DFT results

Y$_{5}$Ni$_{2}$Sb (space group I4/mcm), H$_{\mathrm{i}}$ center; r2SCAN meta-GGA; net cell magnetic moment change ΔM for one added H atom: 0.00 μ_B